First-principles data

Within WC, Bi_Pb (site 1 of 4) in ordered PbS0.75Te0.25 [#6] (1-in-16 replacement) is found to have a calculated gap between filled and empty levels of 0.000 eV.